Calculated properties

## sulvanite copper niobium sulfide
the study of doping limits (r2SCAN, against HSE06's band edges) results
p-type pinning level E_pin − E_VBM: -0.15 eV
n-type doping limit below the CBM: 0.64 eV

## GeO4Si (space group P3_121, No. 152)
HSE results
calculated direct band gap: 6.66 eV

## AcPt3 (space group P6_3/mmc, No. 194)
r²SCAN results
rigidity modulus: 53 GPa
Young's modulus E: 144 GPa

## CdGaPS (space group R3m, No. 160)
HSE results
calculated direct band gap: 2.10 eV
calculated SOC-corrected band gap: 2.07 eV
theoretical density: 4.50 g/cc
energy above the lowest-energy combination of other phases: 41 meV/atom

## B2Fe5Y (001) (space group Immm, No. 71), slab: large
RPBE results
DFT-RPBE adsorption energy E_ads of O: -1.593 eV

## MnMoO6Te (space group P2_12_12, No. 18)
r2SCAN+U+rVV10 results
ΔE_f: -1.7 eV/atom

## rock-salt sodium fluoride (space group Fm-3m, No. 225)
r²SCAN results
theoretical density: 2.88 g/cc
atomisation energy per atom: 3.93 eV/atom
expt.: density = 2.79 g/cm³ (cubic, single crystal, 298 K), cohesive energy = 3.92 eV per atom (NaCl structure)

## GePb4Te5 (space group R-3m, No. 166)
HSE results
calculated direct band gap: 0.99 eV

## CaZn2F6 (space group P-31m), ion: Mn2+, site: Ca
r2SCAN+U, scaled to measurement results
r²SCAN+U emission energy E_em of Mn²⁺: 2.329 eV

## GdHgRbSe3 (space group Cmcm, No. 63)
r²SCAN results
K_0: 25 GPa

## Cd5SSe4 (space group I-4, No. 82)
r²SCAN results
rigidity modulus: 16 GPa
Young's modulus E: 43 GPa

## CrGa2 (space group P4/mmm, No. 123)
r²SCAN results
ΔE_f: -0.1 eV/atom